Q: What does r2SCAN give for TiHfO₂ in P6̄, No. 174?
A: The density is 9.34 g/cm³, the energy above competing phases is 135 meV/atom, the cohesive energy is 6.95 eV/atom and the states at Fermi level is 0.03 per eV per atom.

Task: estimate the HSE06 result for Mo₃WO₁₂ in Cm, No. 8.
Answer: calculated band gap 3.07 eV

Task: estimate the HSE06 result for iron(II) perrhenate (FeRe₂O₈) in C2/m, No. 12.
Answer: calculated band gap 2.62 eV

Task: estimate the r²SCAN+rVV10 result for V₂Be₂TlCsO₈ in P3̄m1, No. 164.
Answer: net moment 0.00 μB per atom